First-principles data

Formula & Symmetry & Theory & ΔE_f [eV per atom] \\
\hline
PdTlSe & C2/m & PET-OMat-S (machine-learned potential) & -0.36 \\